Simulation summary

| Formula | Symmetry | Method | Misfit strain for the best simple symmetry-preserving match to SrTiO3(111) [%] |
|---|---|---|---|
| Cd2In3Sn3O12 | I213 | r²SCAN | 23.4 |